{"formula": "SnPt2S2Te3Se", "case": "sheet, +1.2% uniaxial strain along a shortest lattice vector", "xc": "r²SCAN", "remark": "doubtful", "VBM depth below vacuum [eV]": 5.57}